Formula; Symmetry; Case; Method; Remark; Result
2H-molybdenum diselenide; P6_3/mmc; Cr interstitial defect (Cr_{i}); HSE06; "a lower state may be missing; a less sure level; less sure for a partly filled d or f shell; a charge may not be stable; this method missed its lab check"; "(2+/1+) defect level above the top of the valence band 0.23 eV; (2+/1+) defect level below the bottom of the conduction band 1.18 eV"
amorphous In-Ga oxide (In:Ga = 2:1); -; O atom (bonded to 2 In and 1 Ga at 1.92 to 2.13 Å) (the higher in coupling of 2 such), defect-free, quenched sample 3; r2SCAN; "such values missed their lab check; a learned potential made the glass"; "C_Q(¹⁷O) 4.73 MHz; quadrupolar asymmetry 0.41"
a Ge dangling bond (backed by two Si and one Ge) with added Cl near the interface of SiO2 on relaxed Si0.5Ge0.5(001); -; 1.4 Å into the Si0.5Ge0.5 from interface 1; r2SCAN; "one site in one model; the site was built around H, so may be tight; a lower structure may be missing; not checked against measurements"; "reaction energy ΔE of passivation by atom exchange with Cl2 molecules, for a Fermi level in the middle of the Si0.5Ge0.5 band gap (ΔE < 0 if exothermic) -1.67 eV; passivation energy ΔE_pass with HCl as precursor and 1/2 H2 as by-product (negative = exothermic), EF at midgap of Si0.5Ge0.5 -0.70 eV"
indium gallium zinc oxide; R3m; P at the Ga position (P_{Ga}), ordered host, 1×10²⁰ defects per cm³ in charge state +2, excluding free-carrier scattering; HSE06 (partly with r2SCAN force constants) + T-matrix and Boltzmann transport; "the same calculation in r2SCAN missed its lab check on dopants that give free carriers; the real, disordered material conducts heat much less well"; mode-averaged phonon scattering rate at 1.5 THz due solely to defect-induced mass disorder 0.14 ns⁻¹
interstitial O in non-crystalline In-Zn oxide of metal ratio In:Zn = 5:1; -; site hosting a peroxide (O–O) dimer at q = 0, O neighbours In at 2.19, 2.20, 2.64 Å and O neighbours In at 2.13, 2.29 Å, n-type limit with EF at the CBM, O chemical potential from ½O2; HSE06 (relaxed in HSE06); "a learned potential made the glass; not checked against measurements, and a related check on crystals missed; one site in one model; a lower form of another sort isn't counted"; formation energy in charge state -1 0.57 eV
rhenium; P6_3/mmc; freestanding 0.89 nm thick membrane with (0001) surface orientation, made, thickness of 4 atomic planes; r2SCAN; -; Fermi-level DOS per atom 0.563 states/(eV atom)
ordinary-density a-SiO2 constructed with a bond-switching algorithm; -; reaction Si-O + HCl → Si-Cl + H-O of one molecule with one Si-O bond, for cleavage of one 1.62 Å bond selected for a low transition-state energy, where the attacked Si has 4 O neighbors and the departing O has 2 Si neighbors, with an Si–O–Si angle of 122°; r2SCAN on r2SCAN+rVV10 geometries; "the same calculation in r2SCAN+rVV10 missed its lab check on reaction energies; the glass is a bond-switching model; the attacked bond doesn't fully break"; reaction energy relative to the gas-phase molecule and the pristine glass (negative = exothermic) 0.47 eV
a-In–Ga–Zn–O with cation ratio In:Ga:Zn = 2:3:1; -; O atom (bonded to 2 In and 2 Zn at 2.00 to 2.21 Å), non-defective cell, melt-quench realization 5; r2SCAN; "such values missed their lab check; a learned potential made the glass"; "C_Q(¹⁷O) 2.05 MHz; quadrupolar asymmetry 0.36"